| Compound | Space group | Case | Functional | Distance from the In atom to its nearest neighbour, P (charge 0) [Å] | Displacement of the In atom from the lattice site (charge 0) [Å] |
|---|---|---|---|---|---|
| Ga3AlP4 | P-43m | In-for-Ga substitution, alloy with ordered site occupancies | DD-RSH-CAM | 2.49 | 0.00 |